First-principles data

RbKBa3Fe4WO13 in #186 / r2SCAN / calculated electronic band gap 2.04 eV
Dy2Mn3Co7 in #164 / r2SCAN (remark: 4f moments left out) / maximum local magnetic moment 3.86 μ_B / μ0M 1.52 T / absolute value of the spin polarization at EF 25 % / energy of the lowest non-ferromagnetic order relative to the ferromagnetic state 78 meV per magnetic atom
Nb2InSn in #8 / r2SCAN / D_calc 8.10 g/cm3 / formation energy with respect to competing phases 49 meV per atom / energy of cohesion 4.76 eV per atom / DOS at the Fermi level 0.81 per eV per atom
CuMoO4 in #4 / r2SCAN+U / magnetic moment 0.00 μB/atom